## ZnSiN₂ (zinc silicon nitride) (P3m1), (112̄0) facet, 9.1 Å slab
HSE06@PBE results
IP: 6.14 eV

## W2MoS6 (Cm), sheet, 2 layers
PBE+D3(BJ) results
remark: doubtful
IP: 5.24 eV

## SnGeN₂ (Ima2), (010) facet, 7.7 Å slab
HSE06+D3(BJ) results
IP: 5.08 eV

## alpha-bismuth trioxide (P2₁/c), (010) facet, 4.0 Å slab
PBE+D4 results
IP: 5.26 eV

## alpha-Ga2O3 (R-3c), (0001) surface, 6.8 Å film
PBE+D3 results
IP: 7.05 eV

## MoSSe (P6₃mc), freestanding sheet, 1 layer thick
optB88-vdW results
remark: doubtful
IP: 5.52 eV

## quartz (silicon dioxide) (P3₁21), (0001) facet, 10.9 Å slab
r2SCAN meta-GGA results
IP: 8.73 eV
experimental value: SiO2 (amorphous): ionisation energy = 9.4 eV

## Hf₂ZrSeS₅, freestanding sheet
DFT (PBE) results
IP: 6.01 eV

## Zr₂S₃Se, freestanding sheet
r2SCAN meta-GGA results
remark: doubtful
IP: 6.33 eV

## Ge₂BiSb₃Te₈ (Pm), freestanding sheet, 1 layer thick
DFT (PBE) results
remark: doubtful
IP: 5.23 eV

## LuN (Fm-3m), (110) surface, 10.1 Å film
HSE06+D3(BJ) results
IP: 3.67 eV

## zinc-blende gallium(III) nitride, (110) facet, 4.8 Å slab
HSE06 hybrid DFT results
IP: 6.32 eV
experimental value: GaN (P63mc): ionisation energy = 7.5 eV (p-type; sum of electron affinity and band gap)

## zinc-blende CdS (F-43m), (110) surface, 8.4 Å film
DFT (PBEsol) results
IP: 6.06 eV
experimental value: CdS (phase not stated): ionisation energy = 6.7 eV (single crystal, (110) face, 1x1 surface)

## Al₂CO (aluminum monoxycarbide) (P6̄m2), (112̄0) facet, 5.1 Å slab
DFT-LDA results
IP: 5.07 eV

## LaYO₃ (lanthanum yttrium oxide) (P3m1), (112̄0) facet, 3.8 Å slab
PBE0@PBE results
IP: 5.94 eV

## ferroelectric LiNbO3 (R3c), (11-20) surface, 10.1 Å film
DFT (PBEsol) results
IP: 6.89 eV